Calculated properties

formula & space group & system & method & volume [Å³/atom] \\
\hline
Ni2O3 & R-3c & - & DFT-r2SCAN & 8.9 \\
Pr$_{2}$CuGe$_{3}$ & Fmmm, #69 & - & r2SCAN+rVV10 & 21.5 \\
Cu$_{2}$MgSiSe$_{3}$S & Pmn2$_{1}$, #31 & - & DFT-r2SCAN & 21.1 \\
CoSn(PO$_{4}$)$_{2}$ & P2$_{1}$/m, #11 & - & r2SCAN+U & 11.9 \\
NaPd$_{3}$S$_{4}$ & Pm-3n, #223 & - & DFT-r2SCAN & 18.1 \\
Sc10Ga3Sb3 & Pmm2 & - & DFT-r2SCAN & 21.9 \\
Cu$_{16}$MgZn$_{7}$Ge$_{8}$S$_{32}$ & P-42m, #111 & - & r2SCANh & 18.6 \\
Fe2Co3Si & P-3m1 & - & DFT-r2SCAN & 11.1 \\
Y$_{6}$In$_{3}$O$_{2}$ & I4/mmm, #139 & - & DFT-r2SCAN & 24.6 \\
Cu$_{2}$ZnSiTe$_{2}$S$_{2}$ & C2, #5 & - & DFT-r2SCAN & 21.9 \\
TiNiZn2 & Fm-3m & - & DFT-r2SCAN & 13.1 \\
Zr$_{24}$Al$_{6}$C$_{18}$F & P-62m, #189 & nonmagnetic calculation & DFT-r2SCAN & 15.0 \\